Simulation summary

| Compound | Symmetry | Functional | E_form [eV per atom] |
|---|---|---|---|
| Bi3GaNb12O36 | Cm | r²SCANh | -2.61 |